Calculated properties

| compound | symmetry | theory | E_form [eV atom⁻¹] |
|---|---|---|---|
| Y3NiO6 | P-1, no. 2 | r²SCAN+U | -3.16 |
| Sr2YAlO5 | Fmmm | r2SCAN meta-GGA | -3.32 |
| BeB2O4 | Pc, no. 7 | r2SCAN meta-GGA | -2.67 |
| MnCrO4 | Cmmm, no. 65 | r²SCAN+U | -1.93 |